Calculations on an O atom (bonded to 1 In, 2 Ga and 1 Zn; to 1 In and 2 Ga without the defect; 3.13 Å from the defect) at interstitial H (charge +1; as a hydroxyl; nearest metals Ga at 2.2 Å, Zn at 2.3 Å, Zn at 2.4 Å, In at 3.1 Å and Ga at 3.1 Å) in low-density amorphous InGaZnO$_{4}$ (4.75 g/cm³) with DFT (r2SCAN) (remark: such values missed their lab check; a learned potential made the glass; includes a lasting rearrangement of the glass) yield an oxygen-17 quadrupolar coupling C_Q of -3.44 MHz and an electric field gradient asymmetry parameter of 0.68.
Calculations on an O atom (bonded to 2 In and 2 Zn at 2.01 to 2.37 Å) in amorphous In-Ga-Zn oxide (In:Ga:Zn = 1:1:2) (defect-free, quenched sample 2) with DFT (r2SCAN) (remark: such values missed their lab check; a learned potential made the glass) yield an oxygen-17 quadrupolar coupling C_Q of -2.80 MHz and an electric field gradient asymmetry parameter of 0.58.
Calculations on an O atom (of a hydroxyl; neighbours Zn at 1.99 Å (which has 4 O), Zn at 2.00 Å (4 O), Zn at 2.08 Å (4 O); H at 0.977 Å; 0.98 Å from the defect) at interstitial H (charge +1; as a hydroxyl; nearest metals Zn at 2.5 Å, Zn at 2.5 Å, Zn at 2.5 Å, Zn at 2.6 Å and Zn at 2.7 Å) in amorphous oxide of In and Zn in the atomic ratio 1:5 with DFT (r2SCAN) (remark: such values missed their lab check; a learned potential made the glass) yield an oxygen-17 quadrupolar coupling C_Q of -5.61 MHz and an electric field gradient asymmetry parameter of 0.24.
With r2SCAN with semicore states, we obtain for an O atom (bonded to 1 In and 2 Ga at 1.85 to 2.09 Å) in amorphous oxide with a metal composition of In:Ga:Zn = 1:2:1 (defect-free, quenched sample 4) (remark: such values missed their lab check; a learned potential made the glass) an oxygen-17 quadrupolar coupling C_Q of 6.04 MHz.
With HSE06 on r2SCAN geometries, we obtain for an O atom (bonded to 1 In and 3 Zn; 3.65 Å from the defect) at an O vacancy holding two H (charge +2; as one H on metal and a hydroxyl; the missing O was bonded to 2 In and 1 Zn; nearest metals Zn at 1.9 Å, In at 2.0 Å, In at 2.3 Å, In at 3.2 Å and In at 3.4 Å) in amorphous In-Zn oxide (In:Zn = 1:1) (remark: such values missed their lab check; a learned potential made the glass) an oxygen-17 quadrupolar coupling C_Q of 2.52 MHz.
Calculations on an O atom (bonded to 3 In; 2.98 Å from the defect) at an O vacancy (charge +2; the missing O was bonded to 1 In and 2 Ga; nearest metals Ga at 2.1 Å, In at 2.4 Å, Ga at 2.6 Å, In at 3.3 Å and In at 3.3 Å) in amorphous In-Ga oxide (In:Ga = 2:1) with DFT (r2SCAN) (remark: such values missed their lab check; a learned potential made the glass; the sign means little, as η is near 1) yield an oxygen-17 quadrupolar coupling C_Q of 4.57 MHz and an electric field gradient asymmetry parameter of 0.91.
With r2SCAN with semicore states, we obtain for an O atom (bonded to 1 In, 1 Ga and 1 Zn at 1.84 to 2.08 Å) in amorphous In-Ga-Zn oxide (In:Ga:Zn = 2:2:1) (defect-free, quenched sample 1) (remark: such values missed their lab check; a learned potential made the glass) an oxygen-17 quadrupolar coupling C_Q of 4.81 MHz.
Calculations on an O atom (bonded to 3 In at 1.99 to 2.11 Å) in amorphous In-Zn oxide (In:Zn = 5:1) (defect-free, quenched sample 2) with r2SCAN with semicore states (remark: such values missed their lab check; a learned potential made the glass) yield an oxygen-17 quadrupolar coupling C_Q of 4.71 MHz.
With DFT (r2SCAN), we obtain for an O atom (bonded to 3 In and 1 Zn at 1.94 to 2.20 Å) in amorphous oxide with a metal composition of In:Ga:Zn = 5:1:6 (defect-free, quenched sample 1) (remark: such values missed their lab check; a learned potential made the glass) an oxygen-17 quadrupolar coupling C_Q of 2.82 MHz and an electric field gradient asymmetry parameter of 0.57.
Calculations on an O atom (bonded to 2 In and 3 Zn at 2.09 to 2.37 Å) in amorphous oxide of In and Zn in the atomic ratio 2:1 (defect-free, quenched sample 1) with DFT (r2SCAN) (remark: such values missed their lab check; a learned potential made the glass) yield an oxygen-17 quadrupolar coupling C_Q of -1.25 MHz and an electric field gradient asymmetry parameter of 0.72.
With LAK on r2SCAN geometries, we obtain for an O atom (bonded to 3 In and 1 Zn at 1.93 to 2.15 Å) in amorphous oxide with a metal composition of In:Ga:Zn = 3:1:2 (defect-free, quenched sample 7) (remark: such values missed their lab check; a learned potential made the glass; the sign means little, as η is near 1) an oxygen-17 quadrupolar coupling C_Q of 0.41 MHz.
Calculations on an O atom (bonded to 4 Ga at 1.97 to 2.12 Å) in amorphous oxide with a metal composition of In:Ga:Zn = 1:4:1 (defect-free, quenched sample 2) with HSE06 on r2SCAN geometries (remark: such values missed their lab check; a learned potential made the glass) yield an oxygen-17 quadrupolar coupling C_Q of 4.16 MHz.
Calculations on an O atom (bonded to 1 In and 2 Ga; 2.92 Å from the defect) at interstitial H (charge +1; as a hydroxyl; nearest metals In at 2.7 Å, Ga at 2.7 Å, In at 2.7 Å, Ga at 2.8 Å and In at 2.9 Å) in amorphous oxide of In and Ga in the atomic ratio 1:1 with HSE06 on r2SCAN geometries (remark: such values missed their lab check; a learned potential made the glass; includes a lasting rearrangement of the glass) yield an oxygen-17 quadrupolar coupling C_Q of 5.64 MHz.
With LAK on r2SCAN geometries, we obtain for an O atom (neighbours Ga at 1.84 Å (which has 4 O), Ga at 1.96 Å (5 O), Ga at 2.04 Å (4 O); 2.48 Å from the defect) at an O vacancy (charge 0; the missing O was bonded to 3 Ga; nearest metals Ga at 1.4 Å, Ga at 1.6 Å, Ga at 2.1 Å, Ga at 3.0 Å and Ga at 3.4 Å) in glassy Ga$_{2}$O$_{3}$ (remark: such values missed their lab check; a learned potential made the glass) an oxygen-17 quadrupolar coupling C_Q of 5.54 MHz and an electric field gradient asymmetry parameter of 0.89.
With DFT (r2SCAN), we obtain for an O atom (bonded to 3 In; 2.65 Å from the defect) at an O vacancy (charge +2; the missing O was bonded to 3 In and 1 Ga; nearest metals Ga at 1.9 Å, In at 2.3 Å, In at 2.5 Å, In at 2.5 Å and In at 3.4 Å) in amorphous In-Ga oxide (In:Ga = 3:1) (remark: such values missed their lab check; a learned potential made the glass; includes a lasting rearrangement of the glass) an oxygen-17 quadrupolar coupling C_Q of 5.04 MHz and an electric field gradient asymmetry parameter of 0.47.
Calculations on an O atom (bonded to 1 In, 1 Ga and 1 Zn; 3.91 Å from the defect) at an O vacancy holding one H (charge +1; as H on metal; the missing O was bonded to 2 In and 2 Ga; nearest metals Ga at 1.8 Å, Ga at 2.1 Å, In at 2.5 Å, In at 2.5 Å and Zn at 3.2 Å) in amorphous oxide with a metal composition of In:Ga:Zn = 4:2:3 with HSE06 on r2SCAN geometries (remark: such values missed their lab check; a learned potential made the glass) yield an oxygen-17 quadrupolar coupling C_Q of 6.01 MHz.